Simulation summary

amorphous InGaZnO_x (In/Ga/Zn molar ratio 4/1/1), O atom (bonded to 2 In and 1 Ga; 2.68 Å from the defect) at an O vacancy (charge +2; the missing O was bonded to 2 In and 2 Ga; nearest metals Ga at 2.2 Å, In at 2.3 Å, In at 2.5 Å, Ga at 2.8 Å and Zn at 3.3 Å)
functional: HSE06 on r2SCAN geometries
remark: such values missed their lab check; a learned potential made the glass; includes a lasting rearrangement of the glass
quadrupole coupling C_Q of ¹⁷O: 3.37 MHz

Ge-doped tetragonal Hf0.5Zr0.5O2 (P42/nmc) with 9.38% of the cation sites substituted, fully relaxed, single Zr15Hf14Ge3O64 SQS
functional: DFT (LDA)
remark: the same calculation in r2SCAN+rVV10 missed its lab check; functionals disagree widely
mean static permittivity (at fixed strain): 30.8
lowest principal static permittivity (at fixed strain): 27.0
middle principal static permittivity (at fixed strain): 29.0
highest principal static permittivity (at fixed strain): 36.4

oxidative attack of H2O2 on the Si–Si bond of SiH2(OH)–SiF3 (a cluster representing silicon) in water, 3 additional explicit water molecules, 1 M etchant, stepwise oxidation
functional: ωB97M-V/C-PCM//B3LYP-D4
remark: this method missed its lab check
Gibbs energy of the reactant complex relative to the separated reactants (25 °C): 22.0 kJ/mol
Gibbs energy of the first transition state relative to the separated reactants (Si-O forms and H transfer, 25 °C): 27.9 kJ/mol
Gibbs energy of the intermediate relative to the separated reactants (with the bond whole, 25 °C): 30.3 kJ/mol
Gibbs energy of the second transition state relative to the separated reactants (Si-O forms, Si-Si breaks, O-O breaks and H transfer, 25 °C): 56.3 kJ/mol
Gibbs energy of the product complex relative to the separated reactants (25 °C): -554.3 kJ/mol

the gas-phase dissociative electron attachment e⁻ + RhO3 → RhO2⁻ + O
functional: B2GP-PLYP-D3(BJ)//ωB97X-D3(BJ)
remark: not checked against measurements; the double hybrid and the other functionals disagree
thermochemical threshold energy at 0 K: -0.75 eV

Sr2Nb5O9 (#123), DFT-r2SCAN optimised crystal structure
functional: DFT-PBEsol
product ρλ of resistivity and mean free path (constant mean free path, along a): 20.4 ×10⁻¹⁶ Ω m²
product ρλ of resistivity and mean free path (constant mean free path, along c): 103 ×10⁻¹⁶ Ω m²
product ρλ of resistivity and mean free path (constant mean free path, from the conductivity's mean over directions): 27.8 ×10⁻¹⁶ Ω m²

gas-phase dissociation AlMe2(OH2)⁺ → AlMe2⁺ + H2O
functional: ωB97M-V//ωB97X-D3(BJ)
remark: not checked against measurements
dissociation energy at 0 K: 1.70 eV

(10-13) twin boundary of WC-structured TaN
functional: DFT (r2SCAN)
remark: not checked against measurements
grain boundary energy: 2.234 J/m²
excess volume per area: 0.31 Å

wurtzite AlN (P63mc), Mo on Al's site, charge +1, 2 unpaired electrons, no free-carrier scattering, 1e20 defects/cm³, averaged over directions
functional: PBEsol (partly with r2SCAN force constants) + T-matrix and Boltzmann transport
remark: the same calculation in r2SCAN missed its lab check on dopants that give free carriers; the defect's scattering is probably a little low; leaves out scattering by the defect's spin or reorientation
lattice thermal conductivity at 300 K (with only the defect's force-constant change): 193 W/(m K)

dicobalt hexacarbonyl tert-butylacetylene adsorbed on Si(110), with one H on each top Si atom, adsorbed without dissociation, 0.60/nm²
functional: RPBE-D3//r2SCAN+rVV10
remark: not checked against measurements
adsorption energy (negative if bound): -0.63 eV

(101)-oriented alpha-cristobalite SiO2 with 4.9 Q3 Si-OH surface sites per nm², band of the torsion of OH bonded to Si (one mode per cell) at the reacting site after the step O-SiH3* + H2O → O-SiH2(OH)* + H2 (earlier: SiH3(NiPr2) binds at O-H and loses NiPr2 as HNiPr2), in-plane cell area of 1.6 nm²
functional: DFT-PBEsol
remark: such values missed their lab check in r2SCAN+rVV10; the product may have lower forms; less sure, as it couples to atoms that were held
harmonic wavenumber: 642 cm-1

Al3Sc, (221) surface, L12 structure, unreconstructed, vicinal to (111), lowest-energy edge termination in PBEsol at midway chemical potentials, whose least coordinated atom is Sc with 7 neighbours, with 0.33 more Sc atoms per period than the crystal and its terraces would have
functional: RPBE on rescaled PBEsol geometries
remark: not checked against measurements
surface energy (chemical potentials midway between the pure elements' limits): 1.26 J/m2

substrate-free ZrO2 film 10 cation layers thick, cut parallel to the (111) plane of the monoclinic P21/c crystal, clean surface
functional: r2SCAN+rVV10
remark: not checked against measurements; the k-mesh can miss a band edge
electron affinity (from the bulk band edge, mean of both faces): 3.10 eV

CuAuSn (I4/mmm)
functional: hybrid DFT (HSE06)
remark: not checked against measurements
ballistic conductance per area (across the (001) plane): 0.528 ×10¹⁵ S/m²
ballistic conductance per area (across the (100) plane): 0.771 ×10¹⁵ S/m²
ballistic conductance per area (across the (110) plane): 0.745 ×10¹⁵ S/m²
ballistic conductance per area (across the (101) plane): 0.771 ×10¹⁵ S/m²
ballistic conductance per area (across the (111) plane): 0.747 ×10¹⁵ S/m²
ballistic conductance per area (mean over all planes): 0.702 ×10¹⁵ S/m²

bare W(110), reaction CH3SO3* → CH3* + SO2* + O* at a full inhibitor layer of methanesulfonic acid (bound by MeSO3H → CH3SO3* + ½ H2; 6.1 per nm²), 1.48 nm² cell
functional: transition-state theory on rev-vdW-DF2//r2SCAN+rVV10
remark: r2SCAN+rVV10 missed its lab check on layers' densities and losses; other bonds change too; with estimated vibrations
log10 of the rate constant of the forward reaction in s⁻¹ (250 °C): 1.8

a-InGaZnO4 surface, OH coverage 6.9 nm⁻², reaction O-H* + O-W(NtBu)2(NMe2)* → (O)2W(NtBu)2* + HNMe2 (later ligand exchange; following O-H* + W(NtBu)2(NMe2)2 → O-W(NtBu)2(NMe2)* + HNMe2; the grafted W is bonded to one O and one OH of the surface), A = 1.16 nm² per surface cell
functional: r2SCAN+rVV10
remark: one patch of a glass that a learned potential made
zero-point correction to the activation barrier: -0.11 eV
zero-point correction to the reaction energy (to the separated products): -0.05 eV

gaseous tris(isopropylcyclopentadienyl)lanthanum (La(iPrCp)3), C atom (bonded to H, 2 C and La; C-C 1.41 Å, C-La 2.85 Å; one of 6 alike), single molecule in vacuum
functional: PBEsol ΔSCF on r2SCAN+rVV10 geometries
remark: its lab check passed, but lacked some of these elements
core-level C 1s binding energy (from the vacuum level, calibrated to one measured line): 289.29 eV
core-level C 1s binding-energy shift (relative to C bonded to 4 H in gaseous CH4): -1.55 eV

(10-10)-oriented GaN whose outermost Ga atoms each carry one OH and whose outermost N atoms each carry one H, surface Ga atom (bonded to 4 N; 2.6 Å below the surface's top heavy atom; one of 6 alike)
functional: PBEsol ΔSCF on r2SCAN+rVV10 geometries
remark: its lab check passed, but had no case like this
core-level Ga 2p3/2 binding-energy shift (relative to the substrate's own line): 0.23 eV

activated complex of the gas-phase reaction in which Si2H6 silylates MoF6 to yield Mo(SiH3)F5 and SiH3F, singlet-state reaction
functional: ωB97X-D3(BJ)
Si-F distance (forming bond): 2.09 Å
Si-F Mayer bond order (forming bond): 0.28

zinc blende Ge0.5Si0.5 (#216), Si-site As (As_Si)
functional: DD-RSH-CAM
remark: this method missed its lab check
highest stable charge: 1 e
lowest stable charge: 0.00 e

threefold-coordinated (sp²) amorphous BN, one NH3 molecule, guest in the most stable position of one cell, its centre 1.93 Å from the nearest atom of the empty glass, nearest guest–host pair N–B at 1.58 Å
functional: rev-vdW-DF2 on r2SCAN+rVV10 geometries
remark: not checked against measurements; the glass is a bond-switching model; bonds of the glass change; for the intact gas, which may also react with the glass
solution energy (from the free gas, negative if bound): -1.64 eV

4H-SiC, Al interstitial (Al_i), polytype 4H, defect charge +3, excl. free-carrier scattering, directional avg.
functional: HSE06 (partly with r2SCAN force constants) + T-matrix and Boltzmann transport
remark: the same calculation in r2SCAN missed its lab check on dopants that give free carriers; the defect's scattering is probably a little low
threshold defect concentration (lowering the lattice thermal conductivity at 300 K by 10%): 8.7e+18 cm⁻³
threshold defect concentration (lowering the lattice thermal conductivity at 300 K by 50%): 1.9e+20 cm⁻³

polar orthorhombic Hf0.5Zr0.5O2 (space group 29) with cation-site Gd at 6.25% and compensating O vacancies on 1.56% of the O sublattice, +1% biaxial strain relative to the polar phase's (111) plane, lowest-energy orientation for this phase, one Hf15Zr15Gd2O63 SQS cell
functional: r2SCAN+rVV10
remark: not checked against measurements
energy relative to the polar Pca21 film: 0.0 meV per formula unit

interstitial H in amorphous Ga-Zn oxide (Ga:Zn = 5:1), mean over samples, Fermi level at the conduction band minimum, against ½H2
functional: DD-PBE0
remark: a learned potential made the glass; not checked against measurements
formation energy at the most stable site (charge +1): 0.17 eV
formation energy at the most stable site (charge -1, counting only the hydride at -1): -0.31 eV

C2H2 on the Ni/Si-terminated NiSi(010) surface (b < a < c setting)
functional: rev-vdW-DF2
remark: this method missed its lab check
adsorption energy (negative if bound): -2.76 eV
formation energy (against CH4(g) and H2(g)): 1.74 eV